DFT results

| crystal | symmetry | system | functional | result |
|---|---|---|---|---|
| Mg2SiSe6S | R3, #146 | - | PBE+D3(BJ) | cell length a 6.385 Å; unit-cell edge length c 19.66 Å; ρ 4.181 g cm⁻³; mean NN distance 2.326 Å; mean interlayer distance 6.554 Å |
| ScTiN2 | R-3m, #166 | neutral Ti antisite on the Sc site (Ti_Sc), 28-atom host supercell | GGA-PBEsol | density of states within about 0.4 eV of the Fermi energy 0.316 states/eV per atom |